1. 4H-SiC, vanadium substituting for silicon paired with the carbon vacancy, 4H polytype, charge -2, spin 1/2, on the hexagonal site of C and the quasi-cubic site of Si, about Cs symmetry, nucleus: Si with 4 C at 1.84 to 1.92 Å, 3.26 Å from the atom with the most spin, mean of 2 alike: r2SCAN on HSE06 geometries net spin on the atom (in its Voronoi cell) 0.009 electrons
2. monoclinic HfO2 (#14), strontium–tungsten complex (Sr_Hf–W_Hf), charge +1, spin 1/2, about C1 symmetry, nucleus: Hf with 7 O at 2.04 to 2.27 Å, 3.89 Å from the atom with the most spin: DD-PBE0 on HSE06 geometries (remark: this charge is never the stable one) net spin on the atom (in its Voronoi cell) 0.006 electrons